Simulation summary

clean W(110) surface, reaction [C4H9S]* + HfCl4 → Cl* + [C4H9S]HfCl3* at a full inhibitor layer of butanethiol (bound by BuSH → C4H9S* + ½ H2; 6.1 per nm²), less one molecule per cell,, 1.48 nm² cell, gas at 10 Pa by transition-state theory on rev-vdW-DF2//r²SCAN+rVV10 (remark: not checked against measurements; from a constrained structure, not a true saddle; the product can fall back, so it assumes a further step that takes 1 s; the reference layer relaxed to a lower form; the top may be a constrained point on the way into the layer; with estimated vibrations) → log10 of the net rate per site in s⁻¹ at 150 °C, ignoring competing reactions -6.5, log10 of the net rate per site in s⁻¹ at 250 °C, ignoring competing reactions -6.2, log10 of the net rate per site in s⁻¹ at 350 °C, ignoring competing reactions -7.3
amorphous SiO2 with 4.1 OH/nm², reaction [C6H6O3P]* + Ru(tmm)(CO)3 → [C6H6O3P]Ru(tmm)(CO)2* + CO (Ru(tmm)(CO)3 = tricarbonyl(trimethylenemethane)ruthenium) at a full inhibitor layer of phenylphosphonic acid (bound by PhPO3H2 + OH* → PC6H6O3* + H2O; 3.4 per nm²), less one molecule per cell,, 1.45 nm² cell, gas at 10 Pa by transition-state theory on optB88-vdW//r²SCAN+rVV10 (remark: not checked against measurements; an unconfirmed saddle; one patch of a glass that a learned potential made; the slab has a lower form; with estimated vibrations) → log10 of the net rate per site in s⁻¹ at 150 °C, ignoring competing reactions -8.4, log10 of the net rate per site in s⁻¹ at 250 °C, ignoring competing reactions -6.9, log10 of the net rate per site in s⁻¹ at 350 °C, ignoring competing reactions -5.8
clean Cu(110) surface, reaction [C4H9S]* + HfCl4 → Cl* + [C4H9S]HfCl3 at a full inhibitor layer of butanethiol (bound by BuSH → C4H9S* + ½ H2; 5.6 per nm²), less one molecule per cell,, 1.08 nm² cell, gas at 10 Pa by transition-state theory on optB88-vdW//r²SCAN+rVV10 (remark: not checked against measurements; from a constrained structure, not a true saddle; the products lie above the transition state; the separated products may be too high; the top may be a constrained point on the way into the layer; with estimated vibrations) → log10 of the net rate per site in s⁻¹ at 150 °C, ignoring competing reactions -5.5, log10 of the net rate per site in s⁻¹ at 250 °C, ignoring competing reactions -3.3, log10 of the net rate per site in s⁻¹ at 350 °C, ignoring competing reactions -1.9
amorphous Al2O3 with 7.2 OH/nm², reaction [C8H19O3P]* + Mo(CO)6 → [C8H19O3P]Mo(CO)5* + CO at a full inhibitor layer of octylphosphonic acid (bound by OctPO3H2 → OctPO3H2*; 4.5 per nm²), 1.11 nm² cell, gas at 10 Pa by transition-state theory on ωB97M-V//r²SCAN+rVV10 (remark: not checked against measurements; from a constrained structure, not a true saddle; one patch of a glass that a learned potential made; the final products' energy is unknown; the reference layer relaxed to a lower form; the slab has a lower form; with estimated vibrations) → log10 of the net rate per site in s⁻¹ at 150 °C, ignoring competing reactions -53.2, log10 of the net rate per site in s⁻¹ at 250 °C, ignoring competing reactions -43.1, log10 of the net rate per site in s⁻¹ at 350 °C, ignoring competing reactions -36.2
amorphous Si3N4 surface with 4.3 NH2 nm⁻² and 4.3 NH nm⁻², reaction N-H* + HfCp(NMe2)3 → N-Hf(C5H5)(NMe2)2* + HNMe2 (HfCp(NMe2)3 = (cyclopentadienyl)tris(dimethylamido)hafnium), 1.16 nm² cell, gas at 10 Pa by transition-state theory on ωB97M-V//r²SCAN+rVV10 (remark: r2SCAN+rVV10 missed its lab check on sticking probabilities; a lower, reacted state exists; its edge-sharing tetrahedra may be unusually reactive; one patch of a glass that a learned potential made; the slab has a lower form) → log10 of the net rate per site in s⁻¹ at 150 °C, ignoring competing reactions 2.2, log10 of the net rate per site in s⁻¹ at 250 °C, ignoring competing reactions 1.0, log10 of the net rate per site in s⁻¹ at 350 °C, ignoring competing reactions 0.2, log10 of the net rate per site in s⁻¹ at 450 °C, ignoring competing reactions -0.4
amorphous HfO2 with 6.7 OH/nm², reaction O-[C3H9Si]* + Hf(OiPr)4 → O-Hf(OiPr)3* + [C3H9Si]OiPr (Hf(OiPr)4 = tetraisopropoxohafnium) at a full inhibitor layer of (dimethylamino)trimethylsilane (bound by SiMe3(NMe2) + H* → SiC3H9* + C2H7N; 2.5 per nm²), 1.19 nm² cell, gas at 10 Pa by transition-state theory on rev-vdW-DF2//r²SCAN+rVV10 (remark: not checked against measurements; crowded by its periodic images; one patch of a glass that a learned potential made; with estimated vibrations) → log10 of the net rate per site in s⁻¹ at 150 °C, ignoring competing reactions -13.7, log10 of the net rate per site in s⁻¹ at 250 °C, ignoring competing reactions -12.6, log10 of the net rate per site in s⁻¹ at 350 °C, ignoring competing reactions -11.8
pristine (100) surface of TiN, reaction TiCl4 → TiCl3* + Cl* at a full inhibitor layer of acetylacetone (enol) (bound by Hacac → C5H7O2* + ½ H2; 3.4 per nm²), less one molecule per cell,, 1.78 nm² cell, gas at 10 Pa by transition-state theory on rev-vdW-DF2//r²SCAN+rVV10 (remark: not checked against measurements; from a constrained structure, not a true saddle; the adsorbed precursor is ionized, so this holds only at about one per cell; the rate leaves out the wait in a deeper state, so may be far too fast; the top may be a constrained point on the way into the layer; with estimated vibrations) → log10 of the net rate per site in s⁻¹ at 150 °C, ignoring competing reactions 3.9, log10 of the net rate per site in s⁻¹ at 250 °C, ignoring competing reactions 3.2, log10 of the net rate per site in s⁻¹ at 350 °C, ignoring competing reactions 2.6
bare Ru(0001), reaction Ru(tmm)(CO)3 → C7H5O3Ru* + H* (by C-H scission; Ru(tmm)(CO)3 = tricarbonyl(trimethylenemethane)ruthenium) at a full inhibitor layer of (tert-butyl)(dimethylamino)dimethylsilane (bound by SiMe2(tBu)(NMe2) → SiC8H20N* + ½ H2; 1.9 per nm²), 1.57 nm² cell, gas at 10 Pa by transition-state theory on rev-vdW-DF2//r²SCAN+rVV10 (remark: not checked against measurements; an unconfirmed saddle; assumes that the H is carried off; the inhibitors move aside, over an unknown barrier; with estimated vibrations) → log10 of the net rate per site in s⁻¹ at 150 °C, ignoring competing reactions -14.0, log10 of the net rate per site in s⁻¹ at 250 °C, ignoring competing reactions -11.6, log10 of the net rate per site in s⁻¹ at 350 °C, ignoring competing reactions -9.9